Calculated properties

Fe6GaBi (#187), spin-unpolarized
functional: PBE
near-Fermi-level density of states (DOS, window half-width ≈ 0.2 eV): 2.695 states/eV per atom
relative energy vs. the run started from ferromagnetic order: 432.0 meV per Fe atom

lanthanum hexaboride (LaB6) (#221), lattice fixed to that of YB6
functional: PBEsol
near-Fermi-level density of states (DOS, window half-width ≈ 0.2 eV): 0.119 states/eV per atom
G_VRH: 144.8 GPa
Hill Young's modulus E_H: 352.8 GPa
elastic stiffness c11: 543.2 GPa
elastic stiffness c12: 41.24 GPa
elastic stiffness c44: 98.52 GPa
experiment: unstrained LaB6 (CaB6 type, Pm-3m): Young's modulus 478 GPa; unstrained LaB6 (Pm-3m): C11 474 GPa (single crystal, 200 K, ultrasonic), C12 18.2 GPa (single crystal, 300 K, sound velocity), C44 84 GPa (single crystal, 200 K, ultrasonic)

ordered Hf0.25Zr0.75Si (#47)
functional: PBEsol
near-Fermi-level density of states (DOS, window half-width ≈ 0.2 eV): 0.462 states/eV per atom

SrSc2PbO6 (P4/mmm), at 6 GPa
functional: PW91
near-Fermi-level density of states (DOS, window half-width ≈ 0.2 eV): 0.953 states/eV per atom